Calculated properties

compound & space group & functional & number of 3p electrons per silicon atom in filled states & occupied Si 3p band centre relative to EF [eV] \\
\hline
LaNi9Si3 & C2/m & r²SCAN & 3.1 & -4.87 \\